DFT results

Compound, Symmetry, Case, Functional, Result
TiCsTeSe, "Cc, monoclinic", -, PBE0, atomic volume 40 A^3/atom
AlCu3La2, "P63/mmc, hexagonal", "V(Cu)^{0} defect, 36-atom host supercell", DFT (r2SCAN), average outward relaxation of the first-neighbor shell around the defect 0.019 Å; maximum host-atom displacement 0.247 Å
BiNiLa, "F-43m, cubic", -, DFT-PBEsol, elastic stiffness c44 28.40 GPa; Poisson's ratio (Voigt–Reuss–Hill average) 0.277; isotropic aggregate VP 3.852 km/s; vt (polycrystal) 2.138 km/s; ΘD (elastic) 244.9 K
Al3Zn, -, "thin film exposing the (110) face, ~8 Å thick ({100} of the parent cubic lattice), outermost Al replaced by Ga", DFT-PBEsol, average nearest-neighbour interatomic distance 2.761 Å; thickness d from the bottommost to the topmost atom 6.232 Å; substituent–host NN distance in the slab 2.737 Å